{"formula": "Cu2O(100) with 5.6 bridging OH per nm² (a model of copper's native oxide)", "case": "inhibitor layer of ethanol (bound by EtOH + OH* → C2H5O* + H2O), 1.43 nm² cell", "xc": "r²SCAN+rVV10", "remark": "this method missed its lab check on layers' densities and losses", "differential reaction energy per molecule between coverages of 0 and 0.7 nm⁻² [eV]": -0.18, "differential reaction energy per molecule between coverages of 0.7 and 1.4 nm⁻² [eV]": -0.21, "differential reaction energy per molecule between coverages of 1.4 and 2.1 nm⁻² [eV]": -0.21, "differential reaction energy per molecule between coverages of 2.1 and 2.8 nm⁻² [eV]": -0.24, "differential reaction energy per molecule between coverages of 2.8 and 3.5 nm⁻² [eV]": -0.17, "differential reaction energy per molecule between coverages of 3.5 and 4.2 nm⁻² [eV]": -0.20}
{"formula": "clean (110) facet of W", "case": "reaction MoCl5 → MoCl4* + Cl* at a full inhibitor layer of thiophene (bound by thiophene → C4H4S*; 2.7 per nm²), 1.48 nm² surface unit cell, gas-phase pressure of 10 Pa", "xc": "transition-state theory on rev-vdW-DF2//r²SCAN+rVV10", "remark": "not checked against measurements; from a constrained structure, not a true saddle; the adsorbed precursor is ionized, so this holds only at about one per cell; with estimated vibrations", "log10(k/s⁻¹) from the adsorbed state at 400 °C": 6.6}
{"formula": "reaction Al(N(CH3)2)(iPr-amd)* → Al(iPr-amd)* + N(CH3)2* on Al-terminated θ-CuAl2(001)", "case": "iPr-amd: N,N'-diisopropylacetamidinate", "xc": "harmonic transition-state theory on rev-vdW-DF2", "remark": "this method missed its lab check on barriers", "log10 of the forward rate constant in s⁻¹ at 200 °C": 3.4, "log10 of the forward rate constant in s⁻¹ at 300 °C": 5.3, "log10 of the forward rate constant in s⁻¹ at 400 °C": 6.6, "log10 of the reverse rate constant in s⁻¹ at 300 °C, per site at unit coverages": 9.8}
{"formula": "amorphous SiO2 surface bearing 4.1 OH groups per nm²", "case": "reaction O-H* + SiH3Cl → O-SiH3* + HCl, 1.45 nm² supercell", "xc": "HSE06-D3(BJ)//r²SCAN+rVV10", "remark": "not checked against measurements; one patch of a glass that a learned potential made; the reference surface relaxed to a lower form; the slab has a lower form", "energy of the adsorbed products relative to the separated reactants [eV]": -0.51, "ΔE_rxn (separated reactants → separated products) [eV]": -0.10, "by-product desorption energy [eV]": 0.42}
{"formula": "a shorted capacitor of tetragonal (P4mm) PbTiO3 (001) between Rh-ended RhAl(001) electrodes", "case": "17 cation planes thick, ending in TiO2, CsCl-type RhAl strained to fit the film, abrupt single-domain model", "xc": "r²SCAN+rVV10", "remark": "this method missed its lab check; the electrode is strained by up to 7.8%; carriers spilled into the film in r2SCAN+rVV10, so barriers and fields reflect a pinned band edge, not the interface; includes any change in the interface's bonding", "electron barrier change ΔΦ_n upon polarization switching (away from the electrode minus toward it) [eV]": 1.10, "electron barrier change ΔΦ_n upon switching, scaled to the thick-film limit (polarization away from the electrode minus toward it) [eV]": 1.39, "effective screening length λ [Å]": 0.067}
{"formula": "CuCl⁻ + NH2 channel of dissociative attachment to CuCl(NH2) in the gas phase", "xc": "CCSD(T)//ωB97X-D3(BJ)", "remark": "not checked against measurements", "thermochemical threshold E_th(0 K) [eV]": 0.97}
{"formula": "gas-phase reaction POCl3 + H2O → POCl2(OH) + HCl", "xc": "r²SCAN-D4//PBE0-D3(BJ)", "remark": "not checked against measurements; the barrier from the reactants' complex may be much higher", "Δ‡H (one step, 298 K, from separated reactants) [kJ/mol]": 139.0}
{"formula": "substitutional P at a Si dangling-bond site back-bonded to three N atoms near the SiO2/Si3N4 interface", "case": "distance from interface 1 into the amorphous Si3N4: 6.8 Å", "xc": "DFT-HSE06", "remark": "one site in one model", "net magnetic moment (spin only) in charge state +1 [Bohr magnetons]": 1, "nearest-neighbour distance of the P atom (P–N), q = +1 [Å]": 1.637, "q_IAO(P), charge state +1 [e]": 1.39, "largest atomic Hirshfeld spin population, on P, charge state +1 [Bohr magnetons]": 0.49}
{"formula": "polar orthorhombic Hf0.5Zr0.5O2 (space group 29) with cation-site B at 12.5% and compensating O vacancies on 3.12% of the O sublattice", "case": "at zero stress, single quasirandom Hf14Zr14B4O62 supercell without domain walls, tensor axes: 1 long axis, 3 along P (P = 0 in fluorite)", "xc": "DFT-PBEsol", "remark": "not checked against measurements", "elastic constant C44 [GPa]": 59, "elastic constant C55 [GPa]": 58, "elastic constant C66 [GPa]": 66}
{"formula": "amorphous InGaZnO4 quenched at 3 K/ps", "case": "O atom (bonded to 1 In, 1 Ga and 2 Zn; 2.96 Å from the defect) at an O vacancy holding one H (charge -1; as H on metal; the missing O was bonded to 2 Ga and 1 Zn; nearest metals Ga at 1.6 Å, Zn at 1.7 Å, Ga at 2.1 Å, Ga at 3.1 Å and Zn at 3.5 Å)", "xc": "LAK on r²SCAN geometries", "remark": "such values missed their lab check; a learned potential made the glass; it may ionize in a larger cell; metals trap two of the electrons, and in HSE06 such forms are almost never as stable as charge +1; the sign means little, as η is near 1", "C_Q(¹⁷O) [MHz]": 2.03}
{"formula": "gas-phase reaction LaCl3(PH3) → LaCl3 + PH3", "xc": "a collision-limit estimate on ωB97M-V//PBE0-D3(BJ)", "remark": "not checked against measurements", "log10(k∞,max/s⁻¹) at 200 °C": 10.2, "log10(k∞,max/s⁻¹) at 300 °C": 11.4, "log10(k∞,max/s⁻¹) at 400 °C": 12.2}
{"formula": "Si(100) (2×1) reconstructed surface with every dimer atom capped by one H", "case": "tricarbonyl(trimethylenemethane)ruthenium adsorbed on a full inhibitor layer of butylphosphonic acid (bound by BuPO3H2 + H* → PC4H10O3* + H2; 5.1 per nm²), 1.18 nm² surface unit cell, gas-phase pressure of 10 Pa", "xc": "transition-state theory on r²SCAN+rVV10", "remark": "not checked against measurements; with estimated vibrations", "log10 θ_mol,eq (fractional, non-reactive) at 250 °C": -9.0}
{"formula": "Sr-doped m-Hf0.5Zr0.5O2 (P21/c), 3.12 cat% Sr, with 1.56% compensating O vacancies", "case": "polar-phase (001) in-plane lattice, ε_∥ = 0%, this phase in its lowest-energy epitaxial orientation, single quasirandom Zr16Hf15SrO63 supercell", "xc": "r²SCAN+rVV10", "Sr effective coordination number": 5.7, "mean interatomic distance from Sr to its bonded neighbors [Å]": 2.398, "Hf effective coordination number": 6.6, "mean interatomic distance from Hf to its bonded neighbors [Å]": 2.123, "Zr effective coordination number": 6.6, "mean interatomic distance from Zr to its bonded neighbors [Å]": 2.137}
{"formula": "In-Ga-Zn oxide (amorphous, 1:2:1 metal atomic ratio)", "case": "O atom (neighbours Ga at 1.87 Å (which has 5 O), Ga at 1.88 Å (5 O), Zn at 2.01 Å (5 O)), no defects, quench #1, broadening = 1 eV, energy calibrated to expt. ZnO peak", "xc": "r²SCAN with half a core hole", "remark": "such values missed their lab check; a learned potential made the glass", "O K-edge XANES onset energy at σ = 0.25 Mb [eV]": 531.75, "E_centroid (O K-edge XAS, 528–548 eV) [eV]": 539.49, "position of the 1st of 4 absorption peaks at the O K edge [eV]": 533.8, "O K-edge photoabsorption peak location (no. 2 of 4) [eV]": 536.7, "position of the 3rd of 4 oxygen K-edge X-ray absorption peaks [eV]": 539.5, "O K-edge XANES peak energy (peak 4 of 4) [eV]": 543.0}
{"formula": "neutral B atom interacting with a neutral Ca atom in vacuum", "case": "best candidate found for the electronic ground state", "xc": "scalar-relativistic r²SCAN", "energy of the HOMO with the atoms 1.4 Å apart [eV]": -3.17, "energy of the HOMO with the atoms 1.5 Å apart [eV]": -2.84, "energy of the HOMO with the atoms 1.6 Å apart [eV]": -2.57, "energy of the HOMO with the atoms 1.8 Å apart [eV]": -3.32, "energy of the HOMO with the atoms 2 Å apart [eV]": -3.60, "energy of the HOMO with the atoms 2.2 Å apart [eV]": -3.71}
{"formula": "amorphous Ta2O5 surface bearing 4.7 OH groups per nm²", "case": "reaction [C6H5N]H* + Hf(NMe2)4 → [C6H5N]Hf(NMe2)3* + HNMe2 (Hf(NMe2)4 = tetrakis(dimethylamido)hafnium) at a full inhibitor layer of aniline (bound by aniline + OH* → C6H6N* + H2O; 3.9 per nm²), less one molecule per cell,, 1.27 nm² surface unit cell, gas-phase pressure of 10 Pa", "xc": "transition-state theory on r²SCAN+rVV10", "remark": "not checked against measurements; from a constrained structure, not a true saddle; one patch of a glass that a learned potential made; the slab has a lower form; the true top may be higher; with estimated vibrations", "log10(r_net / s⁻¹) per site at 150 °C, competing reactions neglected": -8.0, "log10(r_net / s⁻¹) per site at 250 °C, competing reactions neglected": -7.8, "log10(r_net / s⁻¹) per site at 350 °C, competing reactions neglected": -7.6}
{"formula": "In-Ga-Zn oxide (amorphous, 1:1:2 metal atomic ratio)", "case": "O atom (bonded to 1 In, 1 Ga and 2 Zn; 3.73 Å from the defect) at interstitial H (charge +1; as a hydroxyl; nearest metals Zn at 2.3 Å, In at 2.5 Å, Zn at 2.6 Å, In at 2.7 Å and Zn at 3.2 Å)", "xc": "HSE06 on r²SCAN geometries", "remark": "such values missed their lab check; a learned potential made the glass", "C_Q(¹⁷O) [MHz]": -1.70}
{"formula": "Sn in place of one Nb atom 1.2 Å below the Si-terminated NbSi2(10-12) surface", "case": "Sn relaxes off the site", "xc": "RPBE on rescaled rev-vdW-DF2 geometries", "remark": "the same calculation in rev-vdW-DF2 missed its lab check on pure metals", "formation energy of substitutional Sn on the Nb site (relative to bulk solid α-Sn and Nb) [eV]": 1.78, "E_seg (vs. equivalent site 4.1 Å deep, negative when this site is preferred) [eV]": -2.82}
{"formula": "surface step CCHCHCHCHC* + O* → CCHCHCCHC* + OH* on the (111) face of rhodium", "xc": "r²SCAN+rVV10//rev-vdW-DF2", "remark": "not checked against measurements; the slab's lower magnetic state isn't used", "reaction energy for separately adsorbed reactants and products [eV]": 0.37}
{"formula": "fragmentation of a free AlBr molecule into atomic aluminum and the Br⁻ anion upon electron capture", "xc": "r²SCAN-D4//ωB97X-D3(BJ)", "remark": "not checked against measurements", "thermochemical threshold E_th(0 K) [eV]": 1.17}
{"formula": "SiF4 adsorbate on the (110) face of chlorinated rutile TiO2, 2.6 terminal Cl/nm² and 2.6 bridging Cl/nm²", "case": "adsorbed as the whole molecule, 0.87 per square nanometre", "xc": "r²SCAN+rVV10", "remark": "not checked against measurements; depends on the slab's thickness; at best metastable, as a reacted form is lower in r2SCAN+rVV10", "E_ads (negative for stable adsorption) [eV]": -0.76}
{"formula": "uncovered (110) face of molybdenum", "case": "surface Mo atom (bonded to 10 Mo, and to 3 C and Pt of the adsorbate; 0.2 Å above the adsorbate-free surface's top heavy atom) beside the adsorbed product of the step Pt(MeCp)Me3 → Pt(MeCp)Me2* + Me*, coverage = 0.89/nm2", "xc": "r²SCAN ΔSCF on r²SCAN+rVV10 geometries", "remark": "its lab check passed, but had no case like this; the product may have lower forms", "Mo 3d5/2 BE (vs. E_F, one-point calibration to experiment) [eV]": 228.20, "Mo 3d5/2 relative binding energy (substrate line set to zero) [eV]": 0.30, "initial-state contribution to the substrate-referenced molybdenum 3d5/2 binding-energy shift [eV]": 0.39, "Mo 3d5/2 final-state shift vs. the substrate line [eV]": -0.09}
{"formula": "breakup of the free negative ion SnF2⁻ into SnF and F⁻ fragments", "xc": "ωB97M-V//ωB97X-D3(BJ)", "remark": "not checked against measurements", "D(0 K) [eV]": 2.94}
{"formula": "O guest atom in an interstitial hole of the asymmetric 77° (9 -5 -4 -3)/(-3 8 -5 -7) grain boundary of A3 (hcp) Ru", "case": "stability rank 110 (of 116 sites, from the most stable down) by ML interatomic potential, 1.09 solute atoms per nm² of area", "xc": "r²SCAN + Landauer transport", "remark": "this method missed its lab check on pure metals' clean boundaries", "increase in resistance-area product over the clean boundary [fΩ m²]": 0.032, "RA product [fΩ m²]": 0.736, "⟨R⟩ for electrons impinging from the (9 -5 -4 -3) grain [%]": 52.2, "⟨R⟩ for electrons impinging from the (-3 8 -5 -7) grain [%]": 55.7, "Landauer conductance per unit area [×10¹⁵ S/m²]": 0.7333}
{"formula": "rock-salt SnAs", "sg": "Fm-3m", "case": "relaxed using the r2SCAN functional", "xc": "r²SCAN + spin-orbit coupling + Boltzmann transport with a constant relaxation time", "remark": "the same calculation in r2SCAN missed its lab check on Hall coefficients for a constant mean free path", "ordinary Hall effect (OHE) coefficient at 295 K (weak field, negative for electrons) [×10⁻¹⁰ m³/C]": -1.95}
{"formula": "reaction BHI2(g) → BHI(g) + I(g)", "xc": "B2GP-PLYP-D3(BJ)//ωB97X-D3(BJ)", "remark": "not checked against measurements", "energy required to break the bond at T = 0 K [eV]": 3.50}
{"formula": "hcp Ru(0001) / C40 NbSi2(0001) junction", "case": "lowest layer listed first, 3 and 1 surface cells matched, strain within 1.2%, close-packed rows parallel", "xc": "PBEsol + Landauer transport", "remark": "the same calculation in r2SCAN missed its lab check on sharp joins of pure metals; an idealized interface; a lower structure may exist", "RA product [fΩ m²]": 3.23, "1 − T̄ for electrons incident from the lower Ru (T̄ = mean transmission probability) [%]": 87.8, "average reflection probability of electrons arriving from the overlying NbSi2 [%]": 43.7, "Landauer conductance per unit area [×10¹⁵ S/m²]": 0.2038}
{"formula": "cubic diamond (C)", "case": "substitutional antimony impurity, global-minimum configuration found for each charge state", "xc": "DD-r²SCAN", "V_rel (q = +1, E_F = VBM) [Å³]": 16.9, "relaxation volume (charge state +1, electron reservoir at the CBM) [Å³]": 17.7, "biaxial strain coefficient of the formation energy ((001) plane, tensile strain positive) in charge state +1, Fermi energy at the valence-band maximum [meV/%]": -882, "dE_f/dε (uniaxial stress ∥ [110], tensile ε > 0, q = +1, E_F = E_VBM) [meV/%]": -436}
{"formula": "polar orthorhombic HfO2 (space group 29) with cation-site Bi at 12.5% and compensating O vacancies on 3.12% of the O sublattice", "case": "σ = 0, Hf28Bi4O62 SQS (one configuration), homogeneous P reversal through P4_2/nmc", "xc": "r²SCAN+rVV10", "remark": "not checked against measurements", "ferroelectric switching barrier [meV per formula unit]": 70.6, "E_reversed − E_initial (dopants fixed in place) [meV per formula unit]": 35.5, "c-axis spontaneous polarization, half the polarization change on switching [μC/cm²]": 40.6}
{"formula": "In-Ga-Zn oxide (amorphous, 10:1:1 metal atomic ratio)", "case": "O atom (bonded to 3 In and 1 Zn; 3.36 Å from the defect) at interstitial H (charge -1; as H on metal; nearest metals In at 1.8 Å, In at 2.0 Å, Ga at 3.2 Å, In at 3.3 Å and Zn at 3.5 Å)", "xc": "DFT-r2SCAN", "remark": "such values missed their lab check; a learned potential made the glass; usually not the lowest form at this charge", "C_Q(¹⁷O) [MHz]": 1.70, "electric-field-gradient (EFG) asymmetry η": 0.56}
{"formula": "gas-phase dissociative electron attachment e⁻ + MePO3H2 → CH3PO2OH⁻ + H", "case": "parent molecule: methylphosphonic acid", "xc": "ωB97M-V//ωB97X-D3(BJ)", "remark": "not checked against measurements", "thermochemical threshold E_th(0 K) [eV]": 0.89}
{"formula": "o-HfO2 (Pca2₁, polar)", "case": "(101) film, equibiaxial strain +1%, single domain, long axis labelled 1, polarization axis labelled 3 with its sense taken from the fluorite parent", "xc": "DFT-r2SCAN", "remark": "not checked against measurements", "piezoelectric tensor component e33 [C/m²]": -1.28, "piezoelectric tensor component e31 [C/m²]": -2.10, "piezoelectric tensor component e32 [C/m²]": -1.43, "piezoelectric tensor component e15 [C/m²]": -0.33, "piezoelectric tensor component e24 [C/m²]": 0.64}